Calculated properties

film of AuSn(10-10) on ZnSnP2(101) by r2SCAN+rVV10 (remark: this method failed a lab check: work of separation) -> work of separation 1.16 J/m²
film of LaRh2(111) on TiSi2(001) (Fddd) by r2SCAN+rVV10 -> work of separation 3.19 J/m², shortest distance across 2.34 Å, contact potential -0.613 eV
film of HoN(100) on Si(100) by r2SCAN+rVV10 -> work of separation 1.39 J/m², shortest distance across 1.82 Å, interface dipole -2.05 eV
film of MoGe2(100) on LaZn(111) by r2SCAN+rVV10 -> work of separation 2.75 J/m², shortest distance across 2.46 Å, contact potential 1.45 eV
Pm-3m SmRh(110) on P-6m2 WC(10-10) by r2SCAN+rVV10 -> work of separation 3.69 J/m², shortest distance across 2.01 Å, contact potential -2.03 eV
film of B6P(10-11) on ZnFe2O4(110) by r2SCAN+rVV10 -> work of separation 2.62 J/m², shortest distance across 1.40 Å, interface dipole 0.740 eV
film of hexagonal ZnS(0001)A [4H polytype] on AlP(111)B, lattice match 2 by r2SCAN+rVV10 -> work of separation 2.68 J/m², shortest distance across 2.35 Å, interface dipole -0.303 eV
Pm-3m FeCo(110) on R-3m LiPb(01-12) by r2SCAN+rVV10 -> work of separation 2.09 J/m², shortest distance across 2.53 Å, contact potential 1.11 eV